Simulation summary

CrFe2Rh (I4/mmm, #139)
functional: r2SCAN-L
remark: doubtful: it includes the strain energy of another functional's geometry
enthalpy of formation: 0.05 eV per atom

In2TaNbO8 (P2, #3)
functional: HSE06
average electron effective mass: 1.09 m₀

(110) PdTl2F6 surface (Fm-3m, #225), 6.0 Å film
functional: HSE06
E_vac − E_CBM: 4.49 eV

Sr3SeTe2 (P-3m1, #164)
functional: evGW@r2SCAN
calculated E_gap: 3.19 eV

Ca3N2 (P-3m1, #164)
functional: r²SCAN
enthalpy of formation: -0.87 eV per atom
observed: Ca3N2 (Ia-3): formation enthalpy = -439.6 kJ/mol (298 K)

(11-20) BaTiF6 surface (R-3m, #166), 14.8 Å film
functional: vdW-DF3-opt2
remark: doubtful: it includes the strain energy of another functional's geometry
specific surface energy: 0.34 J/m²

Pt3PdSe8, nanosheet
functional: HSE06
E_vac − E_CBM: 4.64 eV

SrMgZnAuGa2 (C2/m, #12)
functional: MACE-MPA-0 (machine-learned potential)
mean atomic volume: 21.6 A^3/atom

(001) CoNiSi surface (Pnma, #62), 14.0 Å film
functional: LDA
remark: doubtful: it includes the strain energy of another functional's geometry
specific surface energy: 2.78 J/m²

Zr4SnC2Sb (P-6m2, #187), neutral Zr monovacancy (V_{Zr}) (site 1 of 2), 32-atom cell
functional: BEEF-vdW
near-Fermi-level density of states (DOS, window half-width ≈ 0.4 eV): 0.404 states/eV per atom

HfRuGa5 (P4/mmm, #123), neutral Ru on the Ga site (Ru_{Ga}) (11-fold site), 28-atom cell, from the pure elements
functional: HSE06
remark: doubtful: it includes the strain energy of another functional's geometry
formation energy: 0.65 eV

ordered Hf0.25Zr0.75Se2 (R-3m, #166), nanosheet, 3 layers
functional: rVV10
cleavage energy E_cl: 0.38 J/m²

ordered Ga0.25Al0.75Sb (Pm, #6), substitutional In impurity at the Ga site (In_{Ga}), 1 in 4
functional: HSE06
calculated largest E_g near the Fermi energy: 1.237 eV
calculated HOMO-LUMO gap: 1.237 eV

Sr4IrO6 (R-3c, #167)
functional: LDA
largest local spin magnetic moment μ_spin: 0.534 μB

PdNi4 (I4/mmm, #139)
functional: GGA-PBEsol
lowest zone-centre optic mode frequency (negative when imaginary): 113.2 cm^-1

K3Ba6Bi2SbO3 (C2/m)
functional: r²SCAN
directionally averaged hole effective mass (harmonic mean): 0.204 m₀
alloy formation enthalpy from the P4/mmm parent compounds KBa2BiO and KBa2SbO: 0.281 meV per atom

MgSnO2 (Ama2), (100) surface, 14.5 Å film
functional: GGA-PBEsol
E_vac − E_CBM: 2.67 eV

MoSi2-type Ti2Pd, substitutional Ir impurity at the Ti site (Ir_{Ti}), 1 in 18
functional: HSE06
substitutional energy: -0.43 eV

LiScTi2O6 (R3, #146), neutral Li monovacancy (V_{Li}), 40-atom cell
functional: HSE06
calculated largest E_g near the Fermi energy: 4.325 eV
calculated HOMO-LUMO gap: 0.000 eV
total spin magnetic moment of the cell: 1 μB
largest local spin magnetic moment μ_spin: 0.174 μB

KCuH2 (C2/m, #12), neutral H monovacancy (V_{H}) (site 1 of 2), 32-atom cell
functional: r2SCAN+D3(BJ)-ATM
total spin magnetic moment of the cell: 1 μB
largest local spin magnetic moment μ_spin: 0.028 μB

(11-20) CsYSnCl6 surface (P312, #149), 3.6 Å film
functional: HSE12s
E_vac − E_CBM: 3.12 eV

Fe2PtNi (I-4m2, #119)
functional: TM
remark: doubtful: it includes the strain energy of another functional's geometry
enthalpy of formation: -0.11 eV per atom

TiPd9Al2 (P4/mmm, #123), substitutional Li impurity at the Pd site (Li_{Pd}) (site 3 of 4), 1 in 36
functional: r2SCAN+SOC
near-Fermi-level density of states (DOS, window half-width ≈ 0.4 eV): 0.524 states/eV per atom

Ta3In2Se6 (R32, #155)
functional: LDA
near-Fermi-level density of states (DOS, window half-width ≈ 0.4 eV): 0.329 states/eV per atom